Calculated properties

compound & space group & system & measured & theory & result \\
\hline
CsRbGeSe3 & C2/m, monoclinic & temperature: 300 & - & Boltzmann equation in PET-MAD, on a structure that the potential relaxed and DFT didn't & isotropic average of the lattice thermal conductivity κl at 300 K from MLP-based BTE calculations 0.36 W/m-K; phonon thermal conductivity in the direction of highest conductivity at 300 K from Boltzmann transport calculations with an ML potential 0.44 W/m-K; MLIP-BTE phonon thermal conductivity at 300 K, minimised over all directions 0.26 W/m-K; ratio of maximum to minimum directional lattice thermal conductivity at 300 K from the Boltzmann transport equation with a machine learning interatomic potential 1.66; Tr(κL)/3 of the isotope-pure crystal at 300 K from the phonon Boltzmann equation with an ML interatomic potential 0.37 W/m-K; avg. phonon linewidth/frequency (300 K, BTE, ML potential) 7.9 % \\
Cs4UO5 & I4, tetragonal & temperature: 300 & - & Boltzmann equation in PET-OMat, on a structure that the potential relaxed and DFT didn't & isotropic average of the lattice thermal conductivity κl at 300 K from MLP-based BTE calculations 1.04 W/m-K; phonon thermal conductivity in the direction of highest conductivity at 300 K from Boltzmann transport calculations with an ML potential 1.09 W/m-K; MLIP-BTE phonon thermal conductivity at 300 K, minimised over all directions 0.93 W/m-K; ratio of maximum to minimum directional lattice thermal conductivity at 300 K from the Boltzmann transport equation with a machine learning interatomic potential 1.18; Tr(κL)/3 of the isotope-pure crystal at 300 K from the phonon Boltzmann equation with an ML interatomic potential 1.04 W/m-K; avg. phonon linewidth/frequency (300 K, BTE, ML potential) 5.4 % \\
TiPN3 & C2/m & temperature: 300, grain: 20 & - & Boltzmann equation in PET-MAD, on a structure that the potential relaxed and DFT didn't & isotropic average of the lattice thermal conductivity κl at 300 K from MLP-based BTE calculations 20.64 W/m-K; Tr(κL)/3 of the isotope-pure crystal at 300 K from the phonon Boltzmann equation with an ML interatomic potential 20.78 W/m-K; avg. phonon linewidth/frequency (300 K, BTE, ML potential) 1.6 %; relative coherence contribution to the lattice thermal conductivity at 300 K (BTE, machine-learned potential) 2 %; four-phonon scattering fraction for heat-carrying phonons at 300 K (BTE, MLIP) 5 %; phonon mean free path at which the normalized cumulative κL reaches 0.5 (BTE with an MLFF, T = 300 K) 61.2 nm \\
R-Nb2O5 & C2/m & temperature: 300 & Nb2O5 (amorphous): thermal conductivity 1 W/(m K) (film, 298 K, before heating, picosecond thermoreflectance) & Boltzmann equation in PET-MAD, on a structure that the potential relaxed and DFT didn't & isotropic average of the lattice thermal conductivity κl at 300 K from MLP-based BTE calculations 7.91 W/m-K; phonon thermal conductivity in the direction of highest conductivity at 300 K from Boltzmann transport calculations with an ML potential 9.65 W/m-K; MLIP-BTE phonon thermal conductivity at 300 K, minimised over all directions 4.87 W/m-K; ratio of maximum to minimum directional lattice thermal conductivity at 300 K from the Boltzmann transport equation with a machine learning interatomic potential 1.98; Tr(κL)/3 of the isotope-pure crystal at 300 K from the phonon Boltzmann equation with an ML interatomic potential 7.91 W/m-K; avg. phonon linewidth/frequency (300 K, BTE, ML potential) 3.1 % \\